With r²SCAN+rVV10, we obtain for ScYBa$_{3}$S$_{6}$ in R-3c, No. 167 a Pugh's ratio B/G of 1.64, a speed of longitudinal sound waves of 4.89 km/s, a speed of sound (transverse waves) of 2.84 km/s, an average acoustic velocity of 3.15 km/s, a Debye characteristic temperature of 315 K and a κ$_{L}$,min of 0.66 W m⁻¹ K⁻¹. With DFT-r2SCAN, we obtain for LaPd4As2 in P42/mnm (remark: metallic, and in good metals electrons carry most of the heat) a Pugh's ratio B/G of 3.11, a speed of longitudinal sound waves of 4.52 km/s, a speed of sound (transverse waves) of 2.15 km/s, an average acoustic velocity of 2.42 km/s, a Debye characteristic temperature of 275 K and a κ$_{L}$,min of 0.72 W m⁻¹ K⁻¹. Calculations on ZnY$_{2}$Ge$_{2}$ in C2/m, No. 12 with DFT-r2SCAN (remark: metallic, and in good metals electrons carry most of the heat) yield a Pugh's ratio B/G of 1.57, a speed of longitudinal sound waves of 4.99 km/s, a speed of sound (transverse waves) of 2.93 km/s, an average acoustic velocity of 3.24 km/s, a Debye characteristic temperature of 350 K and a κ$_{L}$,min of 0.79 W m⁻¹ K⁻¹. Calculations on LaPd4Au2 in I4/mmm with DFT-r2SCAN (remark: metallic, and in good metals electrons carry most of the heat) yield a Pugh's ratio B/G of 4.09, a speed of longitudinal sound waves of 3.85 km/s, a speed of sound (transverse waves) of 1.65 km/s, an average acoustic velocity of 1.87 km/s, a Debye characteristic temperature of 211 K and a κ$_{L}$,min of 0.57 W m⁻¹ K⁻¹.